Computed values

## tetragonal Cr2NpSi2 (I4/mmm)
DFT-r2SCAN results
average Np Bader charge: 1.40 e
average Cr Bader charge: 0.45 e
average Si Bader charge: -1.15 e

## CsRbFe2Cl8 (C2/m)
r2SCAN+U+rVV10 results
cesium electric field gradient (Vzz): -7.67 ×10²¹ V/m²
EFG asymmetry parameter η at the Cs site: 0.78
magnitude of the Cs quadrupole coupling constant: 0.636 MHz
highest Cs NQR frequency: 0.127 MHz
rubidium electric field gradient (Vzz): -4.31 ×10²¹ V/m²
EFG asymmetry parameter η at the Rb site: 0.55